HSE gives Cd2Hg3S2Se2Te in No. 6 (remark: doubtful: it includes the strain energy of another functional's geometry) a mixing energy relative to Cd2Hg3Se2Te3 and Cd2Hg3Se2S3 in the R3m structure of 18.12 meV/atom.